DFT results

Calculations on RhCr (Pmma) ([010], [001] shear strain component = +1.8%) with WC yield a density of states within about 0.2 eV of the Fermi level of 1.017 states/eV per atom and a mean Fermi velocity of 3.444 10⁵ m/s.